Formula & Space group & Method & Result \\
\hline
MnPd2Sn4 & R-3m & r2SCAN & nearest neighbours (Mn–Pd) 2.66 Å; nearest neighbours (Pd–Sn) 2.71 Å \\
Ru-1212 & P4/mbm & r2SCAN & nearest neighbours (Cu–O) 1.92 Å; nearest neighbours (Ru–O) 1.93 Å; nearest neighbours (Gd–O) 2.42 Å; nearest neighbours (Sr–O) 2.63 Å \\
NiRuRh2 & Pmmm & r2SCAN & nearest neighbours (Rh–Rh) 2.58 Å; nearest neighbours (Ni–Rh) 2.62 Å; nearest neighbours (Ni–Ru) 2.62 Å \\
Cs2AgCuBr4 & Fddd & r2SCAN+rVV10 & nearest neighbours (Cu–Br) 2.51 Å; nearest neighbours (Ag–Br) 2.66 Å; nearest neighbours (Cs–Br) 3.50 Å \\